Simulation summary

Formula  Space group  Case  Functional  Remark  Result
hydroxylated α-Al2O3(0001) termination with 15.3 μ-OH/nm²  -  surface O atom (bonded to H and 2 Al, and to Hf of the adsorbate; donating 2 H bonds to O; level with the adsorbate-free surface's top heavy atom; one of 2 alike) beside the adsorbed product of the step O-H* + Hf(NEtMe)4 → O-Hf(NEtMe)3* + HNEtMe, coverage 0.73 × 10¹⁴ cm⁻²  r2SCAN on r2SCAN+rVV10 geometries  the product may have lower forms  Q_Bader of O (ground state) -1.50 e; final-state Bader charge of O, including the core-hole charge -1.10 e; range (max − min) of O 1s shifts over like atoms in the initial-state approximation 0.25 eV
bilayer of GaSe-type GaInS2 (S-In-Ga-S from the bottom) on SnSe2 in AbC AbbA stacking  -  atomic planes listed from the bottom, A/B/C for anions, layers strained to share one in-plane unit cell  DFT-LDA  not checked against measurements  theoretical electronic band gap 0.61 eV
HfO2  Pca21  N on O's site next to interstitial H, charge -1, spin 1/2, on the O site with 3 Hf at a mean 2.10 Å, about C1 symmetry, nucleus: O with 3 Hf at 2.02 to 2.18 Å, 3.59 Å from the atom with the most spin  r2SCAN on HSE06 geometries  this charge is never the stable one; the electron may be partly the host's own  eQV_zz/h at the ¹⁷O nucleus 1.67 MHz; integrated spin magnetization in the atom's Voronoi volume 0.068 electrons
bare Pt(111)  -  ordered monolayer of the phosphonic acid C12H24F3O3P (R-PO(OH)2 → RPO3H* + ½ H2, R = 12,12,12-trifluorododecyl), 3.75 molecules per nm², 1 per cell  optB88-vdW on rev-vdW-DF2 geometries  not checked against measurements  grafting energy per molecule from the vapour onto the ungrafted surface (favourable when negative) -2.34 eV
Ca/Ti co-substituted wurtzite Al0.67Sc0.33N with cation-site fractions of 8.33% Ca and 8.33% Ti  -  fully relaxed Al24Sc16Ti4Ca4N48 supercell, one special quasi-random structure  DFT-LDA  -  ε_11^S (static, ⊥ c) 11.05; ε_33^S (static) 19.00
diffusion of Au along the coincidence interface between Rh(111) and Ti-terminated TiN(111)  -  16:13 coincidence cell, rotation angle 13.9°, TiN strained by -0.4% and -0.4%  DFT (r2SCAN)  this method missed its lab check; an idealized interface; metastable, as the host can rebuild around the defect  segregation energy referenced to the solute's lowest-energy site in bulk Rh (negative values favor segregation) -0.33 eV
alpha-quartz GeO2  P3121  vacancy of Ge next to interstitial H, charge 0, spin 1/2, about C1 symmetry, nucleus: O with 1 Ge at 1.78 Å, with the most spin  hybrid DFT (HSE06)  -  site-projected net spin of p character (PAW sphere) 0.747 electrons
amorphous In-Ga-Zn oxide (In:Ga:Zn = 10:1:1)  -  O atom (neighbours Zn at 1.91 Å (which has 4 O), In at 2.13 Å (6 O), In at 2.21 Å (5 O), In at 2.50 Å (6 O)), defect-free, quenched sample 7, 1 eV broadening, energy scale calibrated to ZnO's measured peak  r2SCAN with a full core hole  not checked against measurements; a learned potential made the glass  O K-edge σ_abs at peak 1 of 2 0.87 Mb; σ_abs at O K-edge peak 2 of 2 0.75 Mb
NbC  Fm-3m  vacancy-mediated migration of Zr, substitutional on the Nb site, paired with a Nb vacancy, chemical potentials limited by the elemental phases or spontaneous vacancy formation, competing compounds neglected  DFT (r2SCAN)  this method missed its lab check; diffusion in real samples may be far faster  activation energy of diffusion with equilibrium vacancies, Nb-rich 8.10 eV; activation energy of diffusion with equilibrium vacancies, C-rich 8.04 eV
amorphous multicomponent oxide with In, Ga and Zn cations in a mole ratio of 5:1:6  -  In atom (with a share of the trapped electrons; neighbours O at 2.11, 2.12 and 2.23 Å; H at 1.80 Å; nearest metal In at 2.99 Å; 1.53 Å from the defect) at an O vacancy holding one H (charge -1; as H on metal; the missing O was bonded to 4 In; nearest metals In at 1.5 Å, In at 2.1 Å, In at 2.2 Å, In at 2.5 Å and Zn at 3.7 Å)  r2SCAN ΔSCF  not checked against measurements; a learned potential made the glass; it may ionize in a larger cell; metals trap two of the electrons, and in HSE06 such forms are almost never as stable as charge +1; without the cell's charged background, about 0.2 eV higher per unit of positive charge  In 3d BE shift vs. mean In BE of the defect-free film -0.56 eV
the aqueous conversion of [TaO(H2SiO4)(OH)3(H2O)]²⁻ (distorted octahedral, singlet, ligand bound by 1 O, protonated at O ×2) to [TaO(H3SiO4)(OH)4]²⁻ (octahedral, singlet, ligand bound by 1 O, protonated at O ×3)  -  balanced by liquid water; ligand, in any protonation state: silicate  PBE0-D3(BJ)/SMD//B3LYP-D4 with no outer waters  not checked against measurements  ΔG⦵ at 25 °C -3.0 kJ mol⁻¹
gaseous BH2(OtBu)  -  name: (tert-butoxy)borane  G0W0@ωB97X-D3(BJ)//ωB97X-D3(BJ)  -  ionisation energy of occupied level 7, counted from the highest, degenerate levels grouped 13.9 eV; ionisation energy of occupied level 8, counted from the highest, degenerate levels grouped 14.5 eV; ionisation energy of occupied level 9, counted from the highest, degenerate levels grouped 15.4 eV; ionisation energy of occupied level 10, counted from the highest, degenerate levels grouped 15.8 eV; ionisation energy of occupied level 11, counted from the highest, degenerate levels grouped 16.4 eV; ionisation energy of occupied level 12, counted from the highest, degenerate levels grouped 17.1 eV
TiN(100) surface, no adsorbates or surface termination groups  -  reaction AlMe2* → AlMe* + Me* (further dissociation; following AlMe3 → AlMe2* + Me*; the grafted Al is bonded to one N of the surface), cell cross-section 1.16 nm² parallel to the surface  rev-vdW-DF2//r2SCAN+rVV10  not checked against measurements; its electronic state is in doubt  energy change of the reaction 0.91 eV
Ta2N  P-31m  S trapped at a vacancy of Ta, S next to 5 Ta and 1 N, host N displaced off the lattice sites, including the vacancy's formation, S taken from H2S with release of H2, removed Ta referred to the pure element  DFT (r2SCAN)  not checked against measurements  solution energy without ZPE correction 2.51 eV; ZPE-corrected solution energy 2.44 eV
(101) face of α-cristobalite (SiO2) bearing 4.9 single silanols (≡Si–OH) per square nanometre  -  reaction Al-O-H* + Zr(NMe2)4 → Al-O-Zr(NMe2)3* + HNMe2 (next cycle's ligand exchange; following O-H* + AlMe3 → O-AlMe2* + CH4 and then O-AlMe2* + H2O → O-AlMe(OH)* + CH4 and then O-AlMe(OH)* + H2O → O-Al(OH)2* + CH4; the grafted Al is bonded to one O and one OH of the surface), calculated in a cell of 1.63 square nanometers  r2SCAN+rVV10  other bonds change too; the starting surface has a lower form  product bond length r(Zr–O) for the newly formed bond 1.93 Å
Ge-Ge bond oxidation by aqueous peracetic acid (Ge cluster model GeH2(GeH3)-GeH3)  -  one-step oxidation, [etchant] = 1 M, 3 extra explicit H2O  PBE0-D3(BJ)/SMD//B3LYP-D4  this method missed its lab check; the change with temperature is unreliable; ωB97M-V's barriers for Ge and SiGe are far above those from measured etch rates  log10 of the reaction rate per bond in 1/s from the Eyring equation at 80 °C with 1 M etchant -6.9
a free-standing (101) film of 6 cation layers cut from tetragonal (P42/nmc) Hf0.5Zr0.5O2  -  indexed on a 3.6 × 3.6 × 5.2 Å cell, Hf and Zr in alternate planes, bare, doped with 1 Ce for Hf per 45 Å² cell, dopants in the outermost cation layer  r2SCAN+rVV10  not checked against measurements; the k-mesh can miss a band edge  ionisation energy I for the face near the dopant sites 6.76 eV; far-side ionization potential (IP) 7.15 eV; dopant-side electron affinity 4.83 eV; electron affinity (E_vac − E_C), far face 5.22 eV; theoretical electronic band gap (counting any surface states) 1.93 eV
amorphous In-Zn-O with In:Zn = 1:1  -  In atom (bonded to 5 O; 3.93 Å from the defect) at an O vacancy with one H 2.0 Å away (charge -1; as H on metal; the missing O was bonded to 1 In and 3 Zn; the metals nearest to the vacant site are In at 1.6 Å, Zn at 1.9 Å, Zn at 2.1 Å, Zn at 2.6 Å and Zn at 3.3 Å)  DFT (r2SCAN)  not checked against measurements; a learned potential made the glass; it may ionize in a larger cell; metals trap two of the electrons, and in HSE06 such forms are almost never as stable as charge +1; without the cell's charged background, about 0.2 eV higher per unit of positive charge; with the core hole its sign may differ  In 1s BE shift (initial state only) vs. mean In BE of the defect-free film 0.57 eV; In 1s BE shift (initial state only, same atom, defective minus pristine) 0.10 eV
TaAl3  I4/mmm  D022 structure, uniaxial tension along [001] at a constant hydrostatic pressure of 4 GPa, all other stress components relaxed, stress and strain measured from the hydrostatic state  RPBE  not checked against measurements; in r2SCAN an instability sets in before the peak  ideal tensile strength σ_ideal at the first Cauchy stress maximum 32.5 GPa; engineering tensile strain at peak stress 25 %
amorphous In-Ga-O with In:Ga = 1:2  -  Ga atom (neighbours O at 1.85, 1.85 and 1.89 Å; H at 1.55 Å; nearest metal Ga at 3.00 Å; 1.55 Å from the defect) at interstitial H (charge -1; as H on metal; nearest metals Ga at 1.5 Å, In at 2.7 Å, Ga at 2.8 Å, Ga at 3.5 Å and Ga at 3.6 Å)  LAK on r2SCAN geometries  such values missed their lab check; a learned potential made the glass; usually not the lowest form at this charge; includes a lasting rearrangement of the glass; the sign means little, as η is near 1  quadrupole interaction constant C_Q of the ⁷¹Ga nucleus -23.8 MHz; quadrupolar asymmetry parameter η_Q 0.98
gaseous WCl5(OSiMe3)  -  name: pentachloro(trimethylsiloxo)tungsten  binary-encounter-Bethe (BEB) theory on Hartree-Fock orbitals with an ωB97M-V threshold  not checked against measurements  total electron-impact ionization cross section at 12 eV 0.578 Å²; total electron-impact ionization cross section at 15 eV 3.19 Å²; total electron-impact ionization cross section at 20 eV 10.5 Å²; total electron-impact ionization cross section at 30 eV 20.9 Å²; total electron-impact ionization cross section at 50 eV 29.6 Å²; total electron-impact ionization cross section at 70 eV 31.3 Å²
GeTe  R3m  polar rhombohedral structure, in tension along [10-1-1], other stresses relaxed  DFT (r2SCAN)  -  tensile modulus at low strain 38 GPa
amorphous In-Zn-O with In:Zn = 1:2  -  In atom (bonded to 6 O; 2.57 Å from the defect) at interstitial H (charge +1; as a hydroxyl; nearest metals Zn at 2.3 Å, Zn at 2.4 Å, Zn at 2.5 Å, In at 2.6 Å and Zn at 2.7 Å)  DFT (r2SCAN)  such values missed their lab check, which had only other elements; a learned potential made the glass; includes a lasting rearrangement of the glass  indium-115 quadrupolar coupling C_Q -99 MHz; quadrupolar asymmetry parameter η_Q 0.61
Si vacancy with added 2 H near the interface of SiO2 on the polar faces of 4H-SiC  -  distance from interface 1 0.7 Å, within 4H-SiC, (0001) Si-face in contact with SiO2  HISS  one site in one model; the defect moves or rebonds away from this site; includes a wider rearrangement of the stack; not checked against measurements  energy change on passivation with the atomic chemical potential set by H2 molecules and the Fermi level at the center of the 4H-SiC bandgap (negative if energy is released) -2.46 eV